DFT results

Crystal, Space group, Case, Method, Remark, Result
YLu₂NbO₇, Cmcm, at the lattice parameters of LaLu₂NbO₇, PBEsol, -, hole mass (harmonic mean over directions) 2.007 m_e
ferberite (FeWO4), P2/c, +0.75% biaxial strain in the (001) plane, MACE-MPA-0 (machine-learned potential), -, "energy relative to the unstrained cell 0.784 meV/atom; mean in-plane stress, positive in tension 1.414 GPa"
InGa₆P₇, I-4m2, biaxially strained by +1% in the (110) plane, HSE06, -, lattice constant a 3.901 Å; lattice constant c 39.15 Å; density 4.181 g/cm³; mean distance to the nearest neighbour 2.390 Å; shortest distance from Ga to its first shell of neighbours 2.374 Å; longest distance from Ga to its first shell of neighbours 2.383 Å
W₂CoNiSi₂, R-3m, -, MACE-MPA-0 (machine-learned potential), -, energy of formation 0.20 eV per atom
Mn₃AuN, P-4m2, -, r2SCAN, -, largest spin moment on one atom 3.439 μB
SiGeSb₂Se₆, R-3, "R-3 chemical order, 100% hetero-pairs", MACE-MPA-0+D3(BJ) (machine-learned potential), -, bulk modulus 20 GPa
L12 VPd₃, -, +1.5% [001] uniaxial strain, BEEF-vdW, doubtful, mean Fermi velocity 2.115 10⁵ m/s
TiMnFePt, Pmmm, -, PBEsol, -, volume 13.3 Å³ per atom
Al5N3As2, C2, -, MACE-MPA-0+D3(BJ) (machine-learned potential), -, volume 14.3 Å³ per atom
CsSnSbBr₆, P312, -, PET-OMat-S (machine-learned potential), -, elastic constant C44 3.64 GPa; Poisson's ratio (Hill average) 0.356; longitudinal speed of sound in a polycrystal 1.914 km/s; transverse speed of sound in a polycrystal 0.904 km/s; elastic Debye temperature 85.01 K
AsNiO₃, Pnma, -, PET-OMat-S (machine-learned potential), not the ground state, volume 11.0 Å³ per atom
In₄Ga₂Te₃Se₃, P3m1, -, PET-MAD-S 1.6+D3(BJ) (machine-learned potential), -, elastic constant C44 9.43 GPa; Poisson's ratio (Hill average) 0.232
Ta₆InBi, Pm-3, -, LDA, -, density of states within about 0.2 eV of the Fermi level 1.247 states/eV per atom
NiGe, P2₁3, -, PBEsol+DMFT, -, largest lasting moment of a d shell in the paramagnet 0.035 μB; largest instantaneous moment of a d shell 0.974 μB; mass enhancement of the quasiparticles 1.188
NaCu₂LaAs₂, P-3m1, -, TM, -, density of states within about 0.2 eV of the Fermi level 0.121 states/eV per atom
Cs₃NaNb₄O₁₂, Im-3m, -, HSE06, -, computed smallest direct gap 2.627 eV